Simulation summary

| Formula | System | Theory | Remark | Binding energy of the Mo 3d5/2 photoemission line (zero at the Fermi level, calibrated using one measured line) [eV] | Mo 3d5/2 binding energy shift relative to the substrate peak [eV] | Mo 3d5/2 XPS shift due to initial-state effects, measured from the substrate's own peak [eV] | Screening component of the substrate-referenced molybdenum 3d5/2 binding-energy shift [eV] |
|---|---|---|---|---|---|---|---|
| Mo(110), with half a layer of O in threefold hollows (2×1) | surface Mo atom (bonded to 2 O and 10 Mo, and to N of the adsorbate; 1.0 Å below the adsorbate-free surface's top heavy atom; one of 2 alike) beside reacted Zr(NEtMe)4 (split into C9H24N3Zr (on Mo and O) and C3H8N (on Mo)), coverage 0.55 per nm² | r2SCAN ΔSCF on r2SCAN+rVV10 geometries | its lab check passed, but had no case like this; other products may be lower | 228.34 | 0.45 | 0.49 | -0.04 |